Simulation summary

At the DFT-HSE06 level, interstitial O near the interface of SiO2 on 4H-SiC(1-100) (0.1 Å into the amorphous SiO2 from interface 2, bonded to 3 Si at charge +2, bonded to 2 Si at charge -2) (remark: one site in one model; one charge is only metastable; its rebonding leaves an atom further out short of a bond; this method missed its lab check) shows a 0/-1 CTL referenced to the 4H-SiC VBM of 3.42 eV, an EC − ε(0/-1) of 4H-SiC of -0.28 eV, a 0/-1 CTL referenced to the VBM of amorphous SiO₂ of 5.91 eV and an EC − Et (0/-1, a-SiO₂) of 1.56 eV.

At the DFT-HSE06 level, a near-interface C_Si defect in Al₂O₃/4H-SiC(0001) (3-C, 1-O bonded site 1.0 Å into 4H-SiC from interface 1, Si face (0001) against Al₂O₃) (remark: one site in one model; a metastable level; includes a wider rearrangement of the stack; this method missed its lab check) shows a +2/+1 CTL referenced to the 4H-SiC VBM of 0.16 eV, an EC − ε(+2/+1) of 4H-SiC of 2.98 eV, a +2/+1 CTL referenced to the VBM of amorphous Al₂O₃ of 1.76 eV and an EC − Et (+2/+1, a-Al₂O₃) of 3.68 eV.